| Compound | Symmetry | Case | Method | Remark | Result |
|---|---|---|---|---|---|
| WMo2VS8 | P3m1 | - | DFT (LDA) | - | density of states within about 0.4 eV of the Fermi level 0.221 states/eV per atom; largest spin moment on one atom 0.001 μB |
| Mg2In9Ga | P4/mmm | - | DFT (r2SCAN) | - | density of states within about 0.4 eV of the Fermi level 0.434 states/eV per atom |
| Mg6FeO8 | Fm-3m | substitutional F impurity at the O site (F_O) (5-fold site), 1 in 16 | DFT-PBEsol | - | density of states within about 0.4 eV of the Fermi level 0.252 states/eV per atom; spin polarisation near the Fermi level -95.70 %; net spin moment of the cell 5 μB; largest spin moment on one atom 2.648 μB |
| Mn3Fe4 | R3 | - | AM05 | - | density of states within about 0.4 eV of the Fermi level 1.368 states/eV per atom; spin polarisation near the Fermi level 42.56 %; largest spin moment on one atom 2.175 μB |
| IrO2 | Pa-3 | F substituting for O, 1 in 16 | DFT-PBEsol | - | density of states within about 0.4 eV of the Fermi level 0.587 states/eV per atom |
| Ta3Si5C8 | Pm | substitutional Sb impurity at the Si site (Sb_Si) (site 4 of 5), 1 in 10 | r2SCAN-L | - | density of states within about 0.4 eV of the Fermi level 0.296 states/eV per atom |
| 1T-platinum diselenide | - | substitutional Lu impurity at the Pt site (Lu_Pt), 1 in 9 | vdW-DF-cx | - | density of states within about 0.4 eV of the Fermi level 0.268 states/eV per atom |
| Ti10PdPt | C2/m | - | WC | - | density of states within about 0.4 eV of the Fermi level 1.398 states/eV per atom |
| HfTa5N6 | P-3m1 | neutral N interstitial (N_i), 48-atom cell | DFT-PBEsol | - | density of states within about 0.4 eV of the Fermi level 0.304 states/eV per atom |
| Y4AsP2 | P21/m | neutral P-on-As antisite, 28-atom cell | DFT (r2SCAN) | - | density of states within about 0.4 eV of the Fermi level 0.545 states/eV per atom |
| Pd3Si4 | C2/m | - | DFT (LDA) | - | density of states within about 0.4 eV of the Fermi level 0.332 states/eV per atom |
| LaAu3In4 | P4/mmm | neutral In interstitial, 32-atom cell | DFT (r2SCAN) | - | density of states within about 0.4 eV of the Fermi level 0.343 states/eV per atom |
| SnSi5 | P3m1 | neutral Si antisite on the Sn site (Si_Sn) (site 2 of 2), 36-atom cell | DFT (LDA) | - | density of states within about 0.4 eV of the Fermi level 0.098 states/eV per atom |
| Zr2NiSi3 | Fmmm | neutral Si monovacancy (V_Si) (site 2 of 2), 24-atom cell | DFT (LDA) | - | density of states within about 0.4 eV of the Fermi level 0.458 states/eV per atom |
| Zr12PdIn3 | P4/mmm | - | DFT-PBEsol | - | density of states within about 0.4 eV of the Fermi level 1.010 states/eV per atom |
| ScInZnN | Cmcm | - | EV93 | - | density of states within about 0.4 eV of the Fermi level 0.299 states/eV per atom |
| NbMo2Pt | P4_2/mmc | neutral Mo monovacancy (V_Mo), 32-atom cell | r2SCAN+SOC | - | density of states within about 0.4 eV of the Fermi level 1.011 states/eV per atom |
| MgY2Cu2 | P4/mbm | - | r2SCAN+D3(BJ) | - | density of states within about 0.4 eV of the Fermi level 0.814 states/eV per atom |
| MnCoNiSe3 | P2_1/m | - | DFT (r2SCAN) | doubtful | density of states within about 0.4 eV of the Fermi level 0.553 states/eV per atom; spin polarisation near the Fermi level 30.79 %; largest spin moment on one atom 3.814 μB |
| Sc4Si3 | I-43d | neutral B interstitial (B_i), 28-atom cell | DFT-PBEsol | - | density of states within about 0.4 eV of the Fermi level 0.547 states/eV per atom |
| Ca6NiSb2 | P-62m | substitutional Pb impurity at the Sb site (Pb_Sb), 1 in 12 | DFT (r2SCAN) | - | density of states within about 0.4 eV of the Fermi level 0.571 states/eV per atom |
| FeCoP4 | P2/m | - | DFT (r2SCAN) | - | density of states within about 0.4 eV of the Fermi level 0.183 states/eV per atom; spin polarisation near the Fermi level 26.72 %; largest spin moment on one atom 0.592 μB |
| D022 TaPd3 | I4/mmm | Sc substituting for Pd (site 1 of 2), 1 in 27 | TM | - | density of states within about 0.4 eV of the Fermi level 0.465 states/eV per atom |
| RhZn15 | P312 | neutral C interstitial (C_i), 48-atom cell | HSEsol | - | density of states within about 0.4 eV of the Fermi level 0.205 states/eV per atom |